DFT results

formula  symmetry  functional  remark  result
RbLuS2(10-11) on a hexagonal MoTe2(0001) substrate, lattice match 2  -  r2SCAN+rVV10  -  work of separation 0.215 J/m²; shortest distance across 3.47 Å; interface dipole -0.936 eV
InSe on PtSe2  -  r2SCAN+rVV10 with HSE06 band edges  -  electron barrier from the lower sheet into the upper 0.0510 eV
Al3Mn  Pnma  DFT-r2SCAN  -  shear modulus 61 GPa; Young's modulus 149 GPa
LaTe(100) on a La4O4Se3(110) substrate  -  r2SCAN+rVV10  this method failed a lab check: work of separation  work of separation 1.60 J/m²